First-principles data

With TASK, we obtain for an O vacancy with added NH near the interface of SiO2 on Si0.5Ge0.5(001) strained to Si (0.3 Å into the Si0.5Ge0.5 from interface 1) (remark: one site in one model; one charge is only metastable; the passivant doesn't stay bonded at the defect; its rebonding leaves an atom further out short of a bond; the same calculation in HSE06 missed its lab check) an E(0/-1) − E_V, with E_V of Si0.5Ge0.5 of 3.08 eV and an E(0/-2) − E_V, with E_V of Si0.5Ge0.5 of 1.76 eV.